First-principles data

* HfTiN (space group Cmmm), (010) surface, 3.7 Å film: DFT (PBEsol) mean distance to the nearest neighbour 2.085 Å, distance between the film's outermost nuclei 2.849 Å, shortest distance between two atoms 2.056 Å
* ordered Zr₀.₅Ti₀.₅O₂(010) surface (space group P2₁/m), d_slab = 3.6 Å: DFT (PBEsol) mean distance to the nearest neighbour 1.882 Å, distance between the film's outermost nuclei 2.327 Å, shortest distance between two atoms 1.809 Å